Calculations on the gas-phase oxidative-addition pathway from Ru(C₆H₆) + HF to RuH(C₆H₆)F with transition-state theory with Eckart tunneling on ωB97M-V//ωB97X-D3(BJ) (ωB97X-V for some structures) (remark: this method missed its lab check on rates; needs a change of spin, so may be far slower; may be far slower at low pressure; a path in another spin may be far faster) yield a log10 of the reaction probability per collision (100 °C, triplet path, high-pressure limit) of -6.7, a log10 of the reaction probability per collision (200 °C, triplet path, high-pressure limit) of -5.7, a log10 of the reaction probability per collision (300 °C, triplet path, high-pressure limit) of -5.0 and a log10 of the reaction probability per collision (400 °C, triplet path, high-pressure limit) of -4.5.
Calculations on an O atom (neighbours Ga at 1.86 Å (which has 4 O), Zn at 1.92 Å (4 O), In at 2.14 Å (6 O)) in amorphous In-Ga-Zn oxide (In:Ga:Zn = 2:1:1) (defect-free, quenched sample 6, 1 eV broadening, energy scale calibrated to ZnO's measured peak) with r2SCAN with a full core hole (remark: not checked against measurements; a learned potential made the glass) yield a peak cross-section of the O K-edge absorption (1st of 3 peaks) of 0.88 Mb, a peak cross-section of the O K-edge absorption (2nd of 3 peaks) of 0.93 Mb and a peak cross-section of the O K-edge absorption (3rd of 3 peaks) of 0.94 Mb.